First-principles data

Compound  System  Method  Remark  Result
adlayer of acac on Si-terminated NiSi2(111)  1.54 nm² cell, acac: acetylacetonate  r²SCAN+rVV10//rev-vdW-DF2  not checked against measurements  average formation energy ΔE$_{form}$ per adsorbed species at 0.7 adsorbates/nm², with gaseous CH$_4$, H$_2$O and H$_2$ as references 4.53 eV; average formation energy ΔE$_{form}$ per adsorbed species at 1.3 adsorbates/nm², with gaseous CH$_4$, H$_2$O and H$_2$ as references 4.55 eV; average formation energy ΔE$_{form}$ per adsorbed species at 2.0 adsorbates/nm², with gaseous CH$_4$, H$_2$O and H$_2$ as references 4.57 eV; average formation energy ΔE$_{form}$ per adsorbed species at 2.6 adsorbates/nm², with gaseous CH$_4$, H$_2$O and H$_2$ as references 4.62 eV; average formation energy ΔE$_{form}$ per adsorbed species at 4.6 adsorbates/nm², with gaseous CH$_4$, H$_2$O and H$_2$ as references 5.08 eV; average formation energy ΔE$_{form}$ per adsorbed species at 5.2 adsorbates/nm², with gaseous CH$_4$, H$_2$O and H$_2$ as references 5.34 eV
Si-terminated (021) surface of C49-TiSi$_2$ (indexed with a < c < b) with a layer of adsorbed F atoms  1.36 nm² cell  RPBE//rev-vdW-DF2  not checked against measurements; the surface itself rearranges  mean energy of formation per adsorbate from F$_2$(g) at 9.6 per nm² -3.73 eV; mean energy of formation per adsorbate from F$_2$(g) at 11.1 per nm² -3.72 eV
atomic C adlayer on Al/Co-terminated CoAl(110)  0.91 nm² cell  r²SCAN+rVV10//rev-vdW-DF2  not checked against measurements; the slab's lower magnetic state isn't used  average formation energy per adsorbate at a coverage of 1.1 nm⁻², relative to gas-phase CH$_4$ and H$_2$ 1.50 eV; average formation energy per adsorbate at a coverage of 4.4 nm⁻², relative to gas-phase CH$_4$ and H$_2$ 1.66 eV; average formation energy per adsorbate at a coverage of 5.5 nm⁻², relative to gas-phase CH$_4$ and H$_2$ 1.96 eV; average formation energy per adsorbate at a coverage of 6.6 nm⁻², relative to gas-phase CH$_4$ and H$_2$ 2.17 eV
CN-covered Al-terminated Al$_3$Ta(110)  1.4 nm² cell  RPBE//rev-vdW-DF2  not checked against measurements; the surface itself rearranges; may be far too high, as forms that rebuild the surface were set aside  average formation energy ΔE$_{form}$ per adsorbed species at 7.2 adsorbates/nm², with gaseous CH$_4$, NH$_3$ and H$_2$ as references 2.73 eV
atomic Cl adlayer on Al/Ru-terminated RuAl(110)  1.01 nm² cell  rev-vdW-DF2  not checked against measurements  mean energy of formation per adsorbate from Cl$_2$(g) at 10.9 per nm² -1.79 eV; mean energy of formation per adsorbate from Cl$_2$(g) at 11.8 per nm² -1.66 eV
MeCp* layer on Pt(111)  1.29 nm² cell  rev-vdW-DF2  not checked against measurements; a forced packing, past saturation  average formation energy per adsorbate at a coverage of 3.9 nm⁻², relative to gas-phase CH$_4$ and H$_2$ 5.70 eV
an adlayer of CH3C on Si-terminated IrSi(011) (axes b < a < c)  1.57 nm² cell  RPBE//rev-vdW-DF2  not checked against measurements; the surface itself rearranges  average formation energy per adsorbate at a coverage of 3.8 nm⁻², relative to gas-phase CH$_4$ and H$_2$ 2.86 eV; average formation energy per adsorbate at a coverage of 5.1 nm⁻², relative to gas-phase CH$_4$ and H$_2$ 2.84 eV; average formation energy per adsorbate at a coverage of 6.4 nm⁻², relative to gas-phase CH$_4$ and H$_2$ 2.87 eV; average formation energy per adsorbate at a coverage of 7.6 nm⁻², relative to gas-phase CH$_4$ and H$_2$ 3.14 eV; average formation energy per adsorbate at a coverage of 8.9 nm⁻², relative to gas-phase CH$_4$ and H$_2$ 3.36 eV; average formation energy per adsorbate at a coverage of 9.5 nm⁻², relative to gas-phase CH$_4$ and H$_2$ 3.54 eV
layer of SiCl adsorbed on the silicon-terminated (210) face of HfSi (indexed with b < c < a)  1.07 nm² cell  r²SCAN+rVV10//rev-vdW-DF2  not checked against measurements  average formation energy ΔE$_{form}$ per adsorbed species at 0.9 adsorbates/nm², with gaseous SiH$_4$, HCl and H$_2$ as references -1.24 eV; average formation energy ΔE$_{form}$ per adsorbed species at 3.7 adsorbates/nm², with gaseous SiH$_4$, HCl and H$_2$ as references -1.37 eV; average formation energy ΔE$_{form}$ per adsorbed species at 4.7 adsorbates/nm², with gaseous SiH$_4$, HCl and H$_2$ as references -1.33 eV; average formation energy ΔE$_{form}$ per adsorbed species at 6.5 adsorbates/nm², with gaseous SiH$_4$, HCl and H$_2$ as references -1.30 eV; average formation energy ΔE$_{form}$ per adsorbed species at 9.4 adsorbates/nm², with gaseous SiH$_4$, HCl and H$_2$ as references -1.08 eV; average formation energy ΔE$_{form}$ per adsorbed species at 11.2 adsorbates/nm², with gaseous SiH$_4$, HCl and H$_2$ as references -0.85 eV
an adlayer of SiH on Co/Si-terminated CoSi2(110)  1.21 nm² cell  rev-vdW-DF2  not checked against measurements  average formation energy per adsorbate at a coverage of 0.8 nm⁻², relative to gas-phase SiH$_4$ and H$_2$ -0.84 eV; average formation energy per adsorbate at a coverage of 2.5 nm⁻², relative to gas-phase SiH$_4$ and H$_2$ -0.79 eV; average formation energy per adsorbate at a coverage of 4.9 nm⁻², relative to gas-phase SiH$_4$ and H$_2$ -0.80 eV; average formation energy per adsorbate at a coverage of 7.4 nm⁻², relative to gas-phase SiH$_4$ and H$_2$ -0.82 eV; average formation energy per adsorbate at a coverage of 9.9 nm⁻², relative to gas-phase SiH$_4$ and H$_2$ -0.79 eV; average formation energy per adsorbate at a coverage of 10.7 nm⁻², relative to gas-phase SiH$_4$ and H$_2$ -0.71 eV
CN* on Rh(211)  1.07 nm² cell  RPBE//rev-vdW-DF2  the surface itself rearranges; may be far too high, as forms that rebuild the surface were set aside  average formation energy ΔE$_{form}$ per adsorbed species at 12.2 adsorbates/nm², with gaseous CH$_4$, NH$_3$ and H$_2$ as references 3.32 eV
Cp adlayer on Si-terminated TaSi$_2$(10$\bar{1}$2)  1.53 nm² cell  r²SCAN+rVV10//rev-vdW-DF2  not checked against measurements  average formation energy per adsorbate at a coverage of 4.6 nm⁻², relative to gas-phase CH$_4$ and H$_2$ 6.42 eV; average formation energy per adsorbate at a coverage of 5.2 nm⁻², relative to gas-phase CH$_4$ and H$_2$ 6.60 eV; average formation energy per adsorbate at a coverage of 5.9 nm⁻², relative to gas-phase CH$_4$ and H$_2$ 6.80 eV
CN adsorbed on Hf/N-terminated HfN(100)  1.03 nm² cell  optB88-vdW//rev-vdW-DF2  not checked against measurements; lies above a mixture of thinner and denser layers in rev-vdW-DF2  average formation energy ΔE$_{form}$ per adsorbed species at 9.7 adsorbates/nm², with gaseous CH$_4$, NH$_3$ and H$_2$ as references 2.14 eV